Calculated properties

crystal; system; functional; remark; potential energy referenced to the undisturbed surface and a distant projectile [eV]
Pt(111) without adsorbates; one impact of a neutral 6.8 eV Xe atom, incident axis tilted 30° from the surface normal, two top-layer Pt atoms 1.76 and 1.02 Å off axis, slab T = 0 K, at the time step of largest force on the projectile; PBEsol on r²SCAN geometries; "not checked against measurements; one trajectory, not a mean"; 2.00
Si(100)-(2×1), with one Br on each dimer atom; one impact of a neutral 25 eV Ar atom, incident along the normal, on a line that passes 0.53 Å from Si 2.5 Å below the top and 1.39 Å from Si 3.8 Å below the top, slab at 0 K, at the moment of the greatest force on the projectile; RPBE on r²SCAN geometries; "not checked against measurements; one trajectory, not a mean"; 13.58
W(100) without adsorbates; one impact of a neutral 8 eV He atom, incident along the normal, on a line that passes 0.55 Å from W at the top and 1.49 Å from W 1.5 Å below the top, slab at 0 K, at the moment of the greatest force on the projectile; RPBE on r²SCAN geometries; "not checked against measurements; one trajectory, not a mean"; 7.20